| Compound | Space group | Case | Functional | Result |
|---|---|---|---|---|
| tetragonal Mn₂CrO₆ | P4₂/mnm, no. 136 | - | r2SCAN+rVV10 | calculated E_gap 0.55 eV |
| trigonal Sr₅Ta₄O₁₅ | P3̄c1, no. 165 | - | HSE06 hybrid DFT | volume per atom 13.3 Å3/atom |
| BaCoWO6 | P312 | double counting: following, kelvin: 600 | PBEsol+DMFT at 600 K, paramagnetic | PM-phase electronic gap within DMFT 0.5 eV; maximum persistent local magnetic moment along one axis in the paramagnetic state (DMFT) 1.0 μB; largest equal-time local moment ⟨m_z²⟩^(1/2) from dynamical mean-field theory (DMFT) 1.54 μB |
| monoclinic Co₂Al₄Si | C2/m, no. 12 | - | r2SCAN meta-GGA | D_calc 4.43 g/cm^3; energy relative to competing phases 61 meV per atom; cohesive energy (E_coh) 4.41 eV atom⁻¹; electronic DOS g(E_F) 0.36 per eV per atom |
| Fe3GaGe2 | P6/mmm | - | r2SCAN meta-GGA | D_calc 7.26 g/cm^3; energy relative to competing phases 1 meV per atom; cohesive energy (E_coh) 4.18 eV atom⁻¹; electronic DOS g(E_F) 0.31 per eV per atom |
| monoclinic CuB₆S₂ | C2/m, no. 12 | ISPIN = 1 | DFT (PBE) | calculated minimum direct band gap 1.12 eV |
| cubic Cs₃CoF₅ | P4̄3m, no. 215 | - | r2SCAN meta-GGA | compression modulus 24 GPa |
| La3BiS6 | Pmn21 | - | r2SCAN+rVV10 | D_calc 5.52 g/cm^3; energy relative to competing phases 9 meV per atom; cohesive energy (E_coh) 5.38 eV atom⁻¹ |